Simulation summary

Formula & Case & Theory & Remark & Result \\
\hline
three-coordinated Si dangling-bond site (all three neighbours Si) near the interface of HfO2/SiO2 on a Si(001) substrate & 0.6 Å into the Si from interface 4, the lower (001) face of Si against SiO2, total charge 0, reaction: Si• + NH3 → Si-NH2 + H & r2SCAN + harmonic transition-state theory & one path at one site in one model; the released atom ends up bonded, not free; the bonds that change differ from those named; only H's modes are counted; no tunnelling; not checked against measurements & deuterium kinetic isotope effect (k_H/k_D) on the forward rate constant at 125 °C 7.2; deuterium kinetic isotope effect (k_H/k_D) on the forward rate constant at 400 °C 3.1 \\
rutile TiO2 with 2 Y_Ti and 1 V_O per 8-f.u. cell & lowest-energy ordering found, stress-free Imm2 structure, ideal rutile setting with a ≤ b & DFT-LDA & the same calculation in PBEsol on the r2SCAN+rVV10 structure missed its lab check & high-frequency dielectric constant along a 5.41; b-axis optical permittivity 5.41; high-frequency dielectric constant along c 6.00 \\
bare GaAs(110) & O atom (in ClMoO2; bonded to Mo, and to Ga of the surface; one of 2 alike) of the adsorbed product of the step MoO2Cl2 → MoO2Cl* + Cl*, coverage 0.74 per nm² & r2SCAN+rVV10 & the product may have lower forms & O–Mo bond length 1.73 Å; interatomic distance of the O-Ga bond (adsorbate to substrate) 2.15 Å; vertical offset Δz from the highest non-H atom of the pre-adsorption surface 0.9 Å \\
Al on Ga's site with added F near the interface of amorphous Al2O3 on amorphous InGaZnO4 & 2.2 Å into the amorphous InGaZnO4 from interface 1 & r²SCAN & one site in one model; an unsure charge correction; not checked against measurements & binding energy of F relative to a free F atom (positive if bound), Fermi level at midgap of amorphous InGaZnO4 3.25 eV; energy released on binding a free F atom, with the Fermi level at the conduction-band minimum of amorphous InGaZnO4 4.00 eV \\